Computed values

When tetragonal Ag2 Al1 B1 S4 (space group I4̄, tetragonal) is calculated with r2SCAN, the calculated band gap is 2.56 eV. We ran DD-r2SCANH with spin-orbit coupling on rhombohedral Al4 As4 Cd1 S1 (space group R3m, rhombohedral) and found that its calculated band gap is 2.45 eV. When orthorhombic Cs3 Li1 Pb4 (space group Cmcm, orthorhombic) is calculated with HSE06, the calculated band gap is 0.72 eV. We ran HSE06 on Li2AgAsS4 (space group I-42m) and found that its calculated band gap is 2.55 eV.